PBE+D3(BJ) predicts that monoclinic SnVSe$_{2}$S$_{2}$ [P2/m, #10] (2 + 2 superlattice) has a net magnetization of 0.14 μB/atom.
WC predicts that orthorhombic CoFeB$_{2}$ [Amm2, #38] has a net magnetization of 0.16 μB/atom.
PBE predicts that trigonal CuNiCo [P3m1, #156] has a net magnetization of 0.73 μB/atom.
PBEsol gives an atomically thin sheet of Ce$_{2}$TeI$_{2}$ (two layers, parallel, I over Ce) a net magnetization of 0.46 μB/atom.
r2SCAN+rVV10 gives trigonal MoVSSeTe$_{2}$ [P3m1, #156] (2 + 2 superlattice) a net magnetization of 0.15 μB/atom.
PBEsol predicts that orthorhombic PtCoFe$_{2}$ [Pmmm, #47] has a net magnetization of 1.81 μB/atom.
PBE+SOC predicts that L10 PdNi (1 + 1 superlattice) has a net magnetization of 0.53 μB/atom.
LDA (VWN) predicts that an atomically thin sheet of cobalt(II) bromide (CoBr$_{2}$) has a net magnetization of 1.00 μB/atom.
LDA gives monoclinic Sn$_{2}$CuCoAg$_{4}$ [Pm, #6] (1 + 1 superlattice) a net magnetization of 0.00 μB/atom.
rev-vdW-DF2 predicts that MoVS4 [P-6m2] has a net magnetization of 0.12 μB/atom.
PBEsol predicts that tetragonal Cr$_{2}$TiZrN$_{4}$ [P4/mmm, #123] (1 + 1 superlattice) has a net magnetization of 0.67 μB/atom.
r2SCAN gives Fe4NiPtB6 [Amm2] (1 + 1 superlattice) a net magnetization of 0.46 μB/atom.